{"formula": "tetragonal AgMgRbTe2", "sg": "I-4m2, no. 119", "case": "+1% strain applied along the [001] axis", "xc": "hybrid DFT (HSE06)", "theoretical E_gap [eV]": 2.30}